At the r2SCAN level, a Sn-on-Mg substitution in ordered Mg₀.₂₅Zn₀.₇₅Se [No. 215] (atomically ordered alloy) shows a Bader charge of the Sn atom in charge state +2 of 1.31 e, a Bader charge of the Sn atom in charge state +1 of 1.07 e and a Bader charge of the Sn atom in charge state 0 of 0.91 e. According to r2SCAN+rVV10, a neutral Sn atom on Ga's site in bare A face of GaAs(111) reconstructed with 2×2 periodicity (1.66 nm² surface cell) has a q_Bader(Sn), first atomic layer of 0.55 e, a net Bader charge on the Sn atom in the third atomic layer of 0.72 e and a Sn Bader charge (5th atomic layer) of 0.83 e. According to r2SCAN, a Sn-on-P substitution in ordered Ga₀.₂₅Al₀.₇₅P [No. 215] (atomically ordered alloy) has a Bader charge of the Sn atom in charge state +1 of -0.97 e and a Bader charge of the Sn atom in charge state -1 of -1.65 e.